Task: estimate the a calculation of effective masses (r²SCAN on HSE06+D3's structure, without spin-orbit coupling) result for SiAsH (Pnma).
Answer: avg. mh* 0.97 m_e, electron effective mass for density of states calculations 0.82 m_e, effective electron mass mn* in the direction of lowest mass 0.15 m_e, largest principal value of the conduction-band effective mass tensor 4.35 m_e, splitting between the lowest and next conduction bands at the conduction band minimum 0.17 eV and hole DOS mass 1.23 m_e

Task: estimate the DD-r²SCANH with spin-orbit coupling result for trigonal ScCuAsI (#164).
Answer: calculated VBM–CBM gap 1.35 eV